First-principles data

Q: What does rVV10 give for a Ge dopant on a Te site (Ge_Te) in tetradymite-type Sb₂SeTe₂ (1 of 14 replaced) (remark: doubtful: the k-points may have missed a band edge, or a crossing of bands)?
A: The calculated HOMO-LUMO gap is 0.000 eV.

Q: What does DFT-PBEsol give for neutral antisite S on the Se sublattice (S_Se) (site 1 of 3) in Pb₈Sn₂S₅Se₅ [P-1] (supercell size: 40 atoms)?
A: The calculated HOMO-LUMO gap is 0.000 eV.

Task: estimate the DFT (LDA) result for a neutral Ca-site vacancy (V_Ca) in CaCuBi [Pnma] (supercell size: 24 atoms).
Answer: calculated HOMO-LUMO gap 0.000 eV

Q: What does SG4 give for an Ag dopant on a Si site (Ag_Si) in epsilon-CoSi (with 12.5% silver)?
A: The calculated HOMO-LUMO gap is 0.000 eV.

Q: What does SG4 give for neutral antisite Cd on the As sublattice (Cd_As) in Cd₂Sn₂AsSb₃ [C2] (supercell size: 32 atoms)?
A: The calculated HOMO-LUMO gap is 0.000 eV.

Q: What does vdW-DF2 give for neutral antisite Si on the Ge sublattice (Si_Ge) (site 2 of 4) in ordered Sn₀.₁₂₅Ge₀.₇₅Si₀.₁₂₅ [Amm2] (supercell size: 32 atoms)?
A: The calculated HOMO-LUMO gap is 0.000 eV.

Task: estimate the PBE0 result for neutral antisite S on the Ag sublattice (S_Ag) in AgFeS₂ [I-42d] (supercell size: 40 atoms).
Answer: calculated HOMO-LUMO gap 1.337 eV, M_tot per cell 1 μ_B and largest on-site spin moment 3.758 μ_B

Q: What does CAM-B3LYP give for a neutral S-on-Mo antisite in W3MoS8 [P-6m2] (48-atom cell)?
A: The calculated HOMO-LUMO gap is 3.188 eV.

Task: estimate the DFT (LDA) result for a neutral Ga interstitial in In4Ga2AlAs7 [Cm] (42-atom cell).
Answer: calculated HOMO-LUMO gap 0.000 eV

Q: What does DFT-PBEsol give for a neutral Hf-site vacancy (V_Hf) (site 1 of 2) in Hf₃GeO₈ [P2/m] (supercell size: 24 atoms)?
A: The calculated HOMO-LUMO gap is 0.000 eV.

Q: What does DFT-r2SCAN give for a neutral Ta-site vacancy (v_Ta) in Ta₂VO₆ [C2/m] (supercell size: 36 atoms)?
A: The calculated HOMO-LUMO gap is 0.659 eV.

Task: estimate the DFT-HSE06 result for Pb substituting for Ga (next to 1 As and 3 Sb) in In5Ga2AsSb6 [Cm] (1 in 6).
Answer: calculated HOMO-LUMO gap 0.000 eV